- yttrium-doped HfO2, antipolar orthorhombic phase (Pbca), 12.5% of cation sites doped, 3.12% of oxygen sites vacant as compensation, polar-phase (111) in-plane lattice, ε∥ = -2%, this phase in its lowest-energy epitaxial orientation, single quasirandom Hf28Y4O62 supercell: LDA (remark: not checked against measurements) film energy relative to the polar orthorhombic phase (Pca2_1) film 4.1 meV per formula unit
- monoclinic HfO2 (P21/c), Al on Hf's site next to Nb on Hf's site, in its lowest form at each charge: HSE06 (remark: not checked against measurements) relaxation volume of the defect with charge 0 -8.4 Å^3, strain derivative of the formation energy in charge state 0 under tensile biaxial strain in the (001) plane 253 meV/%, formation energy change per unit tensile strain under [100] uniaxial stress, defect charge 0 63 meV/%
- α-quartz silicon(IV) oxide, silicon-site tin complexed with silicon-site magnesium (Sn_Si–Mg_Si), ground-state structure at each charge state q: HSE06 (remark: the supercell may bias an open shell's anisotropy; not checked against measurements) (-1/-2) charge transition level above the VBM at -1.5% hydrostatic volume change 3.257 eV, (-1/-2) charge transition level above the VBM at +1.5% hydrostatic volume change 3.194 eV, thermodynamic transition level ε(-1/-2) relative to the valence band maximum under -2% biaxial strain in the (001) plane 3.256 eV, thermodynamic transition level ε(-1/-2) relative to the valence band maximum under +2% biaxial strain in the (001) plane 3.161 eV, defect level E(-1/-2) − Ev in the most stable orientation, uniaxially stressed along [100] to -1% strain 3.241 eV, defect level E(-1/-2) − Ev in the most stable orientation, uniaxially stressed along [100] to +1% strain 3.201 eV
- B-Nb2O5 (C2/c), K on Nb's site: r²SCAN shortest K–O separation, defect charge +4 2.39 Å, distance of the K atom from the lattice site, charge +4 0.67 Å, shortest K–O separation, defect charge +3 2.39 Å, distance of the K atom from the lattice site, charge +3 0.61 Å, shortest K–O separation, defect charge 0 2.40 Å, distance of the K atom from the lattice site, charge 0 0.73 Å
- zinc-blende BP (F-43m), vanadium (V, which isn't a vacancy) on B's site, with the pure elements as reservoirs: r2SCAN with HSE06 band edges (remark: not checked against measurements) defect formation energy with EF halfway between the VBM and CBM 3.35 eV, ground-state defect charge for EF − EV = Eg/2 0.00 e
- bare Nb(110) substrate, ordered monolayer of the thiol C12H26S (R-SH → RS* + ½ H2, R = dodecyl), areal density 5.21 nm⁻², 2-molecule supercell: rev-vdW-DF2 (remark: this kind of calculation missed its lab check; such changes were mostly too negative) Φ_coated − Φ_uncoated -2.29 eV
- atomic Cl adsorbed on Ni-terminated δ-Ni2Si(100) (axes b < a < c) precovered with 5.7 CO per nm², 1.05 nm² cell: rev-vdW-DF2 (remark: this method missed its lab check on clean surfaces) chemisorption or physisorption energy (negative if bound) -3.24 eV, change in adsorption energy relative to the clean surface (positive = weaker binding) 0.32 eV
- w-aluminium nitride, aluminum vacancy complexed with aluminum-site germanium (V_Al–Ge_Al), charge 0, spin 1, about C1 symmetry, nucleus: Al with 4 N at 1.87 to 1.92 Å, 4.59 Å from the atom with the most spin: HSE06 aluminum-27 nuclear quadrupole coupling eQV_zz/h 6.08 MHz, nuclear quadrupole coupling asymmetry η 0.13, local spin population from Voronoi analysis -0.004 electrons, spin-up minus spin-down s occupation in the atom's PAW sphere -0.003 electrons, p contribution to the site's PAW-sphere spin magnetisation -0.006 electrons, d-orbital spin population in the atom's PAW sphere 0.003 electrons